DFT results

At the PBEsol level, ordered Zn0.25Cd0.75S (P-43m, no. 215) shows an energy of mixing from CdS and ZnS in the F-43m structure of 9.507 meV/atom.
According to Stillinger-Weber (force field), ordered Zn0.75Cd0.25S (P-43m, no. 215) has an energy of mixing from CdS and ZnS in the F-43m structure of 9.970 meV/atom.